Formula & Space group & Functional & E(lowest other structure found) − E(crystal) from an ML potential at its own optimized geometries [meV per atom] \\
\hline
NbIrBe & P-62m & the learned potential PET-MAD & 50 \\
KYbSi$_2$O$_6$ & C2/c & the learned potential PET-OMATPES & 57 \\
CoPdO$_4$ & Fdd2 & the learned potential PET-OMATPES & -2 \\